Computed values

When trigonal ZrHf₂C₃ [P3̄m1] (lattice fixed to that of ZrTa₂C₃) is calculated with PBEsol, the theoretical bandgap is 0.0 eV.